DFT results

| compound | space group | system | functional | result |
|---|---|---|---|---|
| HfTa3C4 | C2/m, monoclinic | biaxial ε_∥ = -1%, (100) plane | DFT-r2SCAN | longest distance from Ta to its first shell of neighbours 2.241 Å; strain normal to the (100) plane 0.637 % |
| Ta2MoC3 | C2/m, monoclinic | +0.75% uniaxial strain parallel to [001] | DFT-r2SCAN | longest distance from Ta to its first shell of neighbours 2.262 Å; mean transverse strain -0.193 % |